Calculated properties

We ran r2SCAN+rVV10 on atomic N adsorbed on chlorinated monoclinic HfO2(-111), with 2.3 terminal Cl and 6.9 bridging Cl per nm² (adsorbate loading of 0.76 per nm²) (remark: at best metastable, as a reacted form is lower in r2SCAN+rVV10) and found that its shortest N(adsorbate)-Hf(surface) bond length is 2.18 Å and its shortest N(adsorbate)-Cl(surface) bond length is 1.69 Å.